Relaxed structures from a DFT study of these cases:
- an As vacancy with added H near the interface of Al2O3 on Ga-terminated GaAs(001)
- an As vacancy near the interface of Al2O3 on Ga-terminated GaAs(001)

They can include metastable forms and reference structures, such as a clean host or a free molecule. Learned potentials proposed many of the starting structures, and made any amorphous part.

A periodic cell (Al56As47Ga56H3O95), relaxed in r2SCAN:
257
Lattice="11.3358 0 0 0 11.3358 0 -0.0466 0.1965 31.2178" pbc="T T T"
Ga 8.652 8.706 0.167
Ga 2.571 8.838 0.248
Ga 8.162 2.743 0.275
O 1.725 4.09 0.25
Ga 5.79 5.501 0.341
Ga 0.116 11.269 0.323
Ga 5.263 0.482 0.486
Ga 2.854 2.908 0.984
As 9.798 4.307 1.397
As 1.246 7.171 1.483
As 7.041 7.281 1.49
As 4.087 10.079 1.714
As 9.867 10.079 1.746
As 1.316 1.351 1.92
As 6.942 1.475 1.884
As 4.346 4.455 1.963
Ga 8.432 5.756 2.929
Ga 11.198 2.981 3.006
Ga 5.582 8.621 3.014
Ga 2.668 5.858 3.052
Ga 11.267 8.552 3.061
Ga 8.417 0.06 3.214
Ga 2.755 0.028 3.308
Ga 5.671 2.981 3.344
As 9.808 1.589 4.519
As 1.29 4.373 4.464
As 9.811 7.149 4.455
As 4.125 7.253 4.474
As 6.953 9.982 4.545
As 4.162 1.532 4.624
As 7.096 4.458 4.579
As 1.284 9.948 4.594
Ga 11.212 0.121 5.926
Ga 5.548 5.828 5.909
Ga 11.223 5.772 5.921
Ga 8.397 8.561 5.92
Ga 5.567 0.097 6.004
Ga 2.689 2.967 5.953
Ga 8.432 2.983 5.993
Ga 2.738 8.599 5.993
As 4.135 4.395 7.328
As 9.795 10.024 7.327
As 1.275 1.531 7.369
As 6.992 1.546 7.368
As 9.826 4.392 7.404
As 1.292 7.188 7.37
As 6.948 7.213 7.371
As 4.114 10.043 7.41
Ga 2.663 0.11 8.826
Ga 8.402 0.11 8.767
Ga 11.198 2.935 8.808
Ga 5.535 2.96 8.755
Ga 2.723 5.789 8.773
Ga 8.372 5.809 8.798
Ga 5.547 8.639 8.809
Ga 11.211 8.633 8.782
As 4.122 1.534 10.175
As 9.783 1.503 10.234
As 1.29 4.374 10.16
As 6.953 4.367 10.182
As 4.092 7.242 10.203
As 9.771 7.261 10.216
As 6.991 10.059 10.192
As 1.215 10.05 10.281
Ga 5.563 0.128 11.588
Ga 2.66 2.925 11.556
Ga 8.329 2.914 11.615
Ga 5.552 5.83 11.56
Ga 11.206 5.803 11.557
Ga 2.661 8.63 11.674
Ga 8.389 8.705 11.689
Ga 11.104 0.102 11.782
As 9.834 4.331 12.933
As 4.049 4.419 12.868
As 6.958 7.233 12.989
As 4.175 10.043 12.998
As 1.307 1.541 13.065
As 6.886 1.556 13.07
As 1.177 7.205 13.076
As 9.59 10.141 13.332
Ga 5.353 3.018 14.316
Ga 8.462 5.801 14.271
Ga 2.861 0.189 14.423
Ga 11.24 3.012 14.449
Ga 2.653 5.706 14.355
Ga 5.559 8.627 14.455
Ga 11.158 8.682 14.567
Ga 8.028 0.301 14.915
H 6.42 9.486 15.429
As 6.912 4.447 15.525
As 4.087 7.095 15.683
As 1.554 9.99 15.779
As 4.139 1.665 15.95
As 1.395 4.289 15.928
As 9.751 7.037 15.927
As 9.849 1.696 15.952
Ga 6.256 0.583 16.792
Ga 0.119 0.161 16.975
Ga 5.555 5.758 17.028
Ga 8.261 3.245 17.052
Ga 0.226 5.973 17.229
Ga 2.809 8.319 17.293
Ga 2.363 2.646 17.56
O 6.663 7.045 17.908
O 1.107 7.589 17.872
O 7.092 2.06 17.958
Ga 8.52 6.6 18.031
H 4.887 4.793 18.111
O 5.317 11.038 18.079
O 1.261 1.188 18.179
O 8.765 4.603 18.31
O 11.025 10.366 18.403
O 4.164 8.344 18.693
O -0.02 5.055 18.85
Al 0.094 8.694 18.872
O 9.834 7.63 19.007
O 2.748 3.728 19.084
O 1.896 9.837 19.417
Al 5.96 7.693 19.484
Al 0.963 11.351 19.554
Al 5.241 0.287 19.65
Al 7.277 2.248 19.699
Al 9.955 4.055 19.665
Al 4.375 3.63 20.014
Al 1.305 4.682 20.023
Al 3.43 9.299 19.969
O 9.021 2.393 20.055
O 6.296 3.719 20.159
O 7.633 6.901 20.162
O 6.853 0.579 20.278
O 4.425 1.841 20.291
O 0.248 3.135 20.344
O 5.303 6.25 20.386
O 2.043 6.407 20.351
O 6.186 9.175 20.538
Al 9.129 7.666 20.652
O 0.062 8.554 20.704
O 10.849 11.366 20.72
Al 7.049 5.31 20.793
O 4.168 10.738 20.794
O 8.995 4.9 20.94
O 1.851 0.897 20.994
Al 3.671 6.428 21.078
O 8.855 9.362 21.093
Al 9.7 1.267 21.229
Al 7.408 10.424 21.22
O 3.545 4.534 21.31
O 3.771 8.236 21.309
Al 0.725 7.017 21.442
Al 3.512 0.908 21.53
O 0.284 5.281 21.589
Al 10.492 9.863 21.592
Al 0.915 2.234 21.686
O 8.557 0.327 22.137
O 9.902 7.116 22.187
Al 5.14 9.11 22.208
Al 9.982 5.247 22.431
O 10.725 1.893 22.562
O 6.805 5.234 22.553
O 2.098 2.883 22.817
O 6.503 10.283 22.819
O 3.603 6.407 22.975
Al 3.12 4.437 23.072
O 1.13 7.628 23.053
O 6.106 7.803 23.084
O 4.056 0.781 23.223
O 6.697 2.112 23.229
O 10.85 9.772 23.303
O 9.028 3.859 23.363
Al 5.456 6.119 23.412
Al 7.233 3.8 23.527
O 3.797 9.363 23.555
Al 7.702 0.344 23.722
O 4.756 4.305 23.704
Al 10.721 7.557 23.847
Al 2.742 7.851 23.779
Al 9.864 2.458 24.004
O 10.722 5.771 24.051
Al 7.204 8.823 24.117
O 1.563 0.727 24.222
Al 5.334 1.581 24.2
Al 3.129 10.878 24.354
O 8.324 10.17 24.495
Al 0.445 10.718 24.475
Al 1.578 2.618 24.603
O 2.138 4.444 24.608
O 8.81 7.789 24.724
O 8.79 1.377 24.828
O 11.189 3.07 24.966
O 1.826 9.724 24.995
O 6.456 0.476 25.157
O 6.872 4.207 25.194
O 5.325 6.26 25.151
Al 10.906 4.779 25.441
O 4.698 2.589 25.487
Al 5.068 4.405 25.501
O 2.395 7.192 25.485
O 11.082 8.191 25.546
Al 9.547 9.389 25.489
O 6.167 8.948 25.635
O 10.663 10.795 25.827
O 4.031 11.397 25.82
Al 2.297 5.466 26.054
Al 1.397 8.493 26.202
Al 5.673 10.53 26.343
Al 7.812 1.152 26.402
O 2.042 2.285 26.367
O 9.428 5.139 26.355
Al 5.886 7.337 26.384
Al 8.982 7.115 26.523
Al 3.707 1.691 26.571
Al 7.656 4.571 26.749
O 3.784 4.831 26.706
O 0.67 5.225 26.762
O 7.371 6.515 26.868
O 7.952 2.774 27.042
O 8.925 8.94 27.088
O 4.629 7.245 27.61
Al 10.562 11.094 27.559
O 6.707 11.488 27.58
O 2.096 9.035 27.75
O 9.097 0.688 27.804
Al 0.881 2.311 27.768
O 6.063 4.523 27.795
O 4.811 9.861 27.807
O 0.718 0.569 28.034
O 10.69 3.169 27.996
O 9.974 6.936 28.005
Al 10.415 5.188 28.114
O 4.352 1.651 28.187
Al 4.513 5.548 28.292
Al 9.035 2.64 28.435
Al 3.745 8.551 28.389
O 11.024 9.716 28.533
O 8.629 4.517 28.737
Al 9.674 8.565 28.778
Al 4.82 11.303 28.777
Al 1.43 10.363 28.935
O 1.886 2.866 29.105
O 3.024 5.439 29.136
Al 7.699 11.457 29.206
Al 6.955 4.855 29.296
O 3.026 11.3 29.306
Al 3.147 1.733 29.52
O 0.095 5.355 29.599
O 5.686 6.026 29.739
O 8.423 9.842 29.704
Al 1.716 4.597 29.798
O 8.287 1.848 29.88
O 3.52 8.529 30.07
O 6.012 11.451 30.072
H 10.768 0.966 30.396
O 9.78 7.736 30.48
O 1.172 10.16 30.72
O 6.904 4.223 30.93
O 3.948 1.992 31.043
Ga 10.853 6.27 31.158

A periodic cell (Al56As47Ga56H3O95, charge -1, net moment 1 μB), relaxed in r2SCAN:
257
Lattice="11.3358 0 0 0 11.3358 0 -0.0466 0.1965 31.2178" pbc="T T T"
O 1.733 4.101 0.246
Ga 8.648 8.705 0.159
Ga 2.562 8.829 0.226
Ga 8.154 2.741 0.264
Ga 5.782 5.502 0.337
Ga 0.112 11.26 0.313
Ga 5.256 0.472 0.476
Ga 2.852 2.906 0.977
As 9.801 4.295 1.383
As 1.248 7.16 1.472
As 7.049 7.268 1.486
As 4.088 10.06 1.696
As 9.873 10.063 1.739
As 1.321 1.338 1.906
As 6.947 1.456 1.871
As 4.351 4.44 1.962
Ga 8.44 5.737 2.923
Ga 11.2 2.963 2.996
Ga 2.671 5.841 3.045
Ga 5.587 8.604 3.004
Ga 11.274 8.534 3.055
Ga 8.422 0.039 3.205
Ga 5.68 2.959 3.336
Ga 2.762 11.345 3.293
As 9.826 7.122 4.446
As 9.821 1.56 4.506
As 1.301 4.346 4.453
As 4.141 7.226 4.461
As 6.966 9.953 4.536
As 4.175 1.503 4.613
As 7.112 4.429 4.57
As 1.299 9.923 4.582
Ga 11.227 0.092 5.919
Ga 2.705 2.937 5.947
Ga 11.236 5.741 5.917
Ga 5.565 5.798 5.9
Ga 8.413 8.529 5.917
Ga 5.582 0.066 5.998
Ga 8.449 2.946 5.984
Ga 2.757 8.569 5.982
As 4.159 4.36 7.317
As 9.818 9.989 7.317
As 1.297 1.495 7.357
As 7.013 1.508 7.357
As 9.847 4.348 7.392
As 1.322 7.147 7.353
As 6.975 7.167 7.364
As 4.139 9.999 7.399
Ga 2.686 0.065 8.813
Ga 8.425 0.072 8.765
Ga 5.56 2.921 8.751
Ga 11.228 2.902 8.805
Ga 8.386 5.742 8.799
Ga 2.751 5.751 8.771
Ga 5.579 8.597 8.804
Ga 11.244 8.589 8.767
As 4.153 1.485 10.149
As 9.808 1.474 10.218
As 1.335 4.325 10.157
As 6.968 4.309 10.203
As 4.134 7.194 10.197
As 9.82 7.18 10.175
As 7.026 10.006 10.182
As 1.251 9.999 10.263
Ga 5.603 0.098 11.573
Ga 2.711 2.869 11.557
Ga 8.365 2.862 11.647
Ga 5.547 5.765 11.598
Ga 11.258 5.755 11.563
Ga 8.45 8.613 11.635
Ga 2.713 8.581 11.669
Ga 11.132 11.396 11.749
As 4.061 4.343 12.922
As 9.888 4.281 12.941
As 1.331 1.492 13.034
As 7.012 7.181 12.974
As 4.22 10.024 12.986
As 6.935 1.464 13.09
As 1.262 7.149 13.059
As 9.636 10.046 13.237
Ga 5.449 2.965 14.343
Ga 8.506 5.751 14.271
Ga 2.882 0.159 14.405
Ga 2.582 5.559 14.439
Ga 11.269 2.922 14.475
Ga 5.669 8.651 14.466
Ga 11.248 8.658 14.495
Ga 7.886 11.264 14.893
As 7.056 4.35 15.564
As 4.204 6.951 15.6
As 9.851 1.353 15.77
As 9.761 7.175 15.83
As 1.637 9.932 15.77
As 4.096 1.681 15.94
As 1.103 4.399 16.025
Ga 8.34 2.846 16.896
Ga 0.265 0.164 16.999
Ga 5.977 0.429 16.966
Ga 5.738 5.724 17.031
Ga 2.932 8.159 17.194
Ga 2.317 2.844 17.513
Ga 8.322 8.031 17.598
Ga 11.053 6.412 17.774
O 7.007 1.808 17.887
O 6.672 7.108 17.934
O 1.165 7.712 17.94
H 7.998 9.52 17.908
H 5.037 4.715 18.031
O 1.314 1.323 18.174
O 8.767 3.672 18.476
O 4.243 8.344 18.547
O 11.27 10.466 18.514
O 4.93 11.102 18.455
O 9.655 7.398 18.885
O 2.817 3.922 18.979
O 11.287 5.063 19
Al 0.806 9.024 19.051
O 2.215 10.081 19.444
Al 7.58 2.44 19.497
Al 5.862 7.576 19.508
Al 1.102 0.204 19.61
Al 10.058 3.866 19.724
Al 3.975 9.699 19.671
Al 5.309 0.714 19.851
Al 4.418 4.042 20.005
O 6.438 3.79 20.083
Al 1.428 4.723 20.12
O 4.937 6.056 20.184
O 6.987 0.692 20.257
O 1.883 6.581 20.314
O 9.124 2.339 20.392
O 0.348 3.138 20.388
O 7.38 6.897 20.411
O 6.104 9.235 20.401
O 4.438 2.171 20.475
Al 8.999 7.56 20.529
O 0.145 8.624 20.649
Al 7.272 5.195 20.823
O 10.956 11.35 20.824
O 9.089 4.927 20.908
O 1.916 1.003 21.049
Al 3.488 6.676 21.013
O 8.828 9.302 20.955
O 4.355 10.991 20.991
O 3.847 8.428 21.083
Al 7.395 10.43 21.114
O 3.137 4.624 21.263
Al 9.756 1.146 21.403
Al 0.594 7.043 21.465
Al 10.449 9.803 21.529
Al 3.548 1.122 21.64
O 0.385 5.243 21.74
Al 0.923 2.266 21.768
O 9.99 7.128 22.045
Al 5.063 9.239 22.149
O 8.605 0.168 22.201
Al 10.046 5.247 22.435
O 6.765 5.202 22.533
O 10.771 1.857 22.686
O 6.505 10.291 22.775
O 2.098 2.876 22.916
O 3.541 6.569 22.892
Al 2.935 4.544 23.04
O 6.035 7.854 23.012
O 1.075 7.67 23.066
O 6.694 2.119 23.227
O 4.014 0.868 23.332
Al 5.384 6.175 23.311
O 10.754 9.697 23.297
O 9.04 3.871 23.356
Al 7.251 3.8 23.509
O 3.741 9.434 23.517
O 4.601 4.396 23.61
Al 7.662 0.335 23.71
Al 10.676 7.644 23.829
Al 2.671 7.95 23.796
Al 9.852 2.478 24.058
O 10.638 5.849 24.064
Al 7.13 8.863 24.055
Al 5.33 1.636 24.217
O 1.509 0.719 24.269
Al 0.386 10.696 24.433
Al 3.083 10.928 24.366
Al 1.541 2.638 24.646
O 2.014 4.533 24.619
O 8.23 10.196 24.564
O 8.782 7.821 24.668
O 8.75 1.391 24.828
O 11.158 3.109 25.025
O 1.778 9.702 24.957
O 5.286 6.293 25.068
O 6.406 0.507 25.163
O 6.799 4.208 25.154
Al 4.984 4.462 25.386
Al 10.9 4.839 25.435
O 4.653 2.649 25.468
O 2.367 7.231 25.5
Al 9.481 9.401 25.485
O 11.027 8.199 25.574
O 6.097 8.964 25.591
O 10.62 10.796 25.802
O 3.979 11.41 25.864
Al 2.26 5.518 26.072
Al 1.344 8.509 26.209
O 9.394 5.143 26.345
Al 5.844 7.346 26.322
Al 5.632 10.539 26.326
Al 7.78 1.161 26.395
O 2.03 2.325 26.388
Al 8.958 7.114 26.492
Al 3.698 1.727 26.57
Al 7.596 4.582 26.704
O 3.771 4.874 26.665
O 0.631 5.281 26.79
O 7.332 6.517 26.794
O 7.928 2.793 27.028
O 8.872 8.932 27.081
Al 10.536 11.102 27.533
O 4.62 7.251 27.586
O 6.67 11.502 27.579
O 2.079 9.055 27.739
O 9.067 0.69 27.787
Al 0.859 2.318 27.777
O 6.063 4.537 27.81
O 4.805 9.862 27.806
O 0.692 0.574 28.015
O 10.672 3.175 28.002
O 9.922 6.936 28.001
Al 10.392 5.198 28.113
O 4.347 1.683 28.186
Al 4.519 5.554 28.269
Al 9.01 2.665 28.426
Al 3.734 8.557 28.369
O 10.998 9.719 28.504
Al 4.824 11.324 28.749
O 8.632 4.522 28.766
Al 9.644 8.569 28.759
Al 1.414 10.375 28.913
O 1.864 2.861 29.118
O 3.028 5.415 29.111
Al 7.686 11.462 29.194
Al 6.956 4.868 29.301
O 3.017 11.311 29.28
Al 3.141 1.738 29.515
O 0.094 5.368 29.593
O 5.685 6.044 29.739
O 8.409 9.847 29.699
Al 1.711 4.601 29.791
O 8.273 1.851 29.866
O 3.501 8.506 30.048
O 6.001 11.455 30.061
H 10.754 0.959 30.392
O 9.775 7.741 30.469
O 1.164 10.156 30.696
O 6.889 4.22 30.93
O 3.942 1.986 31.04
Ga 10.845 6.275 31.149

A periodic cell (Al56As47Ga56H3O95, charge -1, net moment 1 μB), relaxed in r2SCAN:
257
Lattice="11.3358 0 0 0 11.3358 0 -0.0466 0.1965 31.2178" pbc="T T T"
Ga 8.662 8.704 0.17
Ga 2.564 8.826 0.237
Ga 8.16 2.749 0.268
O 1.729 4.092 0.261
Ga 5.791 5.508 0.338
Ga 0.126 11.261 0.317
Ga 5.266 0.477 0.498
Ga 2.864 2.911 0.993
As 9.818 4.292 1.379
As 1.264 7.152 1.471
As 7.072 7.265 1.484
As 4.105 10.055 1.697
As 9.901 10.058 1.738
As 1.344 1.33 1.91
As 6.97 1.457 1.875
As 4.374 4.441 1.962
Ga 8.471 5.738 2.92
Ga 11.229 2.964 2.986
Ga 2.702 5.847 3.039
Ga 5.621 8.608 2.995
Ga 11.308 8.534 3.053
Ga 8.458 0.042 3.195
Ga 5.712 2.965 3.335
Ga 2.795 11.346 3.295
As 1.343 4.343 4.435
As 9.868 7.119 4.437
As 4.184 7.227 4.445
As 9.861 1.556 4.491
As 7.015 9.951 4.518
As 4.218 1.502 4.606
As 7.153 4.429 4.563
As 1.341 9.918 4.578
Ga 11.275 0.095 5.904
Ga 2.755 2.945 5.931
Ga 11.294 5.743 5.897
Ga 5.613 5.807 5.886
Ga 8.465 8.532 5.903
Ga 5.647 0.069 5.976
Ga 8.498 2.942 5.967
Ga 2.818 8.573 5.966
As 1.357 1.495 7.331
As 7.071 1.508 7.345
As 4.215 4.368 7.297
As 1.394 7.143 7.328
As 7.034 7.169 7.345
As 9.878 9.986 7.3
As 9.914 4.336 7.356
As 4.224 9.995 7.368
Ga 8.488 0.068 8.745
Ga 5.625 2.94 8.729
Ga 8.459 5.729 8.749
Ga -0.004 8.594 8.734
Ga 2.784 0.076 8.756
Ga 11.295 2.904 8.78
Ga 2.823 5.76 8.76
Ga 5.653 8.599 8.793
As 4.207 1.514 10.116
As 1.409 4.324 10.137
As 9.918 7.146 10.104
As 9.886 1.47 10.184
As 7.051 4.318 10.169
As 4.22 7.186 10.191
As 1.395 9.994 10.194
As 7.094 10.012 10.17
Ga 5.641 0.127 11.533
Ga -0.001 5.743 11.541
Ga 8.553 8.556 11.542
Ga 11.315 0.079 11.632
Ga 8.425 2.849 11.609
Ga 2.783 2.894 11.558
Ga 5.663 5.778 11.589
Ga 2.835 8.605 11.666
As 4.19 4.327 12.916
As 9.951 4.263 12.911
As 1.4 1.518 13.04
As 1.367 7.127 13.028
As 7.098 7.222 12.953
As 4.336 10.04 12.99
As 9.89 9.988 13.011
As 7.017 1.446 13.054
Ga 8.548 5.733 14.203
Ga 2.956 0.158 14.377
Ga 5.543 2.932 14.364
Ga 2.81 5.673 14.41
Ga 0.056 8.682 14.429
Ga 11.237 2.874 14.49
Ga 6.113 8.999 14.494
Ga 8.082 10.946 14.493
As 4.369 7.198 15.492
As 7.092 4.388 15.564
As 9.779 1.264 15.725
As 9.912 7.074 15.781
As 1.688 9.973 15.767
As 1.354 4.325 15.937
As 4.152 1.647 15.967
Ga 8.275 2.786 16.883
Ga 5.657 5.782 16.938
H 6.638 10.509 16.943
Ga 0.231 0.145 16.972
Ga 3.017 8.216 17.167
Ga 5.762 0.394 17.304
Ga 0.24 6.047 17.352
Ga 2.388 2.748 17.564
Ga 8.426 7.407 17.598
O 6.925 1.835 17.911
H 4.944 4.816 17.937
O 1.257 7.644 17.86
O 6.646 7.138 17.953
O 1.278 1.285 18.179
O 8.705 3.698 18.432
O 11.235 10.394 18.453
O 4.261 8.43 18.587
O 4.593 11.274 18.736
O 11.276 5.086 18.915
O 2.814 3.881 19.017
O 9.507 7.584 19.003
Al 0.727 8.915 18.999
Al 7.491 2.465 19.495
Al 5.773 7.64 19.538
O 2.113 10.003 19.483
Al 1.031 0.134 19.597
Al 9.995 3.912 19.67
Al 3.878 9.763 19.748
Al 5.152 0.769 20.143
O 6.338 3.807 20.082
Al 4.345 4.047 20.103
Al 1.356 4.75 20.118
O 4.854 6.057 20.191
O 6.868 0.74 20.306
O 1.823 6.61 20.316
O 9.055 2.362 20.356
O 0.282 3.174 20.355
O 6.04 9.321 20.43
O 7.255 6.932 20.46
Al 8.857 7.63 20.616
O 0.06 8.613 20.635
O 4.333 2.235 20.746
Al 7.181 5.216 20.823
O 10.844 11.344 20.764
O 9.003 4.952 20.872
O 1.808 0.977 21.043
Al 3.422 6.692 21.041
O 3.809 8.436 21.118
O 8.734 9.351 21.067
Al 7.319 10.486 21.175
O 4.216 10.998 21.226
O 3.036 4.663 21.293
Al 9.682 1.166 21.371
Al 0.515 7.058 21.455
Al 10.402 9.809 21.529
Al 0.847 2.283 21.719
O 0.279 5.265 21.689
Al 3.349 1.195 21.848
O 9.891 7.143 22.081
O 8.525 0.242 22.218
Al 4.974 9.309 22.202
Al 9.958 5.257 22.416
O 6.708 5.212 22.541
O 10.72 1.87 22.648
O 6.444 10.331 22.832
O 2.111 2.791 22.872
O 3.505 6.568 22.92
O 5.984 7.888 23.029
Al 2.921 4.519 23.058
O 1.016 7.661 23.066
O 6.638 2.123 23.262
O 8.983 3.866 23.33
Al 5.347 6.205 23.331
O 10.726 9.714 23.29
O 3.944 0.872 23.485
Al 7.195 3.804 23.515
O 4.574 4.387 23.637
O 3.679 9.418 23.589
Al 7.618 0.35 23.743
Al 10.613 7.626 23.841
Al 2.612 7.932 23.813
Al 9.803 2.474 24.032
O 10.594 5.827 24.052
Al 7.084 8.883 24.069
O 1.454 0.704 24.294
Al 5.303 1.638 24.281
Al 0.338 10.68 24.451
Al 3.04 10.902 24.466
Al 1.504 2.59 24.642
O 1.975 4.482 24.597
O 8.204 10.2 24.571
O 8.742 7.819 24.683
O 8.719 1.399 24.842
O 11.122 3.091 24.995
O 1.72 9.699 25.018
O 5.268 6.296 25.086
O 6.38 0.506 25.209
O 6.782 4.218 25.164
Al 4.972 4.466 25.415
Al 10.858 4.817 25.422
O 4.654 2.657 25.535
O 2.305 7.205 25.502
Al 9.435 9.395 25.507
O 10.98 8.182 25.584
O 6.075 8.967 25.619
O 10.572 10.787 25.815
O 3.946 11.395 25.953
Al 2.22 5.487 26.055
Al 1.296 8.482 26.243
O 9.368 5.134 26.344
Al 5.831 7.346 26.343
Al 7.761 1.157 26.419
O 2.007 2.319 26.393
Al 5.616 10.534 26.373
Al 8.939 7.105 26.503
Al 3.679 1.732 26.615
Al 7.579 4.577 26.715
O 3.733 4.876 26.665
O 0.598 5.253 26.773
O 7.315 6.511 26.817
O 7.903 2.789 27.043
O 8.839 8.919 27.103
Al 10.519 11.095 27.545
O 4.597 7.241 27.594
O 6.661 11.498 27.61
O 9.055 0.69 27.8
Al 0.843 2.306 27.79
O 6.033 4.532 27.808
O 2.067 9.029 27.76
O 4.809 9.845 27.855
O 0.681 0.56 28.018
O 10.656 3.166 28.003
O 9.919 6.926 28.001
Al 10.381 5.186 28.112
O 4.336 1.685 28.227
Al 4.495 5.548 28.276
Al 8.995 2.659 28.432
Al 3.725 8.544 28.392
O 10.989 9.703 28.498
O 8.613 4.519 28.759
Al 9.633 8.557 28.768
Al 4.812 11.319 28.781
Al 1.403 10.361 28.919
O 1.846 2.845 29.133
O 3.015 5.396 29.126
Al 7.678 11.459 29.218
Al 6.937 4.862 29.298
O 3.002 11.302 29.297
Al 3.124 1.728 29.547
O 0.086 5.353 29.591
O 5.672 6.04 29.74
O 8.412 9.847 29.714
Al 1.699 4.585 29.805
O 8.27 1.849 29.878
O 3.504 8.484 30.07
O 5.999 11.452 30.085
H 10.773 0.965 30.397
O 9.779 7.735 30.47
O 1.157 10.138 30.699
O 6.891 4.222 30.929
O 3.944 1.981 31.058
Ga 10.85 6.271 31.149
